{"compound": "Na2BeSiSe4", "space_group": "C2/c", "method": "DFT (r2SCAN)", "K_0 [GPa]": 27}
{"compound": "K2S9Sc6", "space_group": "#162", "system": "(0001) facet", "method": "DFT (r2SCAN)", "WF [eV]": 1.08}
{"compound": "AsIn15IrO64V15", "space_group": "#1", "method": "hybrid DFT (HSE06)", "theoretical VBM–CBM gap [eV]": 1.74}
{"compound": "AlFe3Sb3Ti3", "space_group": "#44", "system": "(110) facet, non-spin-polarized", "method": "DFT (r2SCAN)", "surface formation energy [J/m²]": 1.57}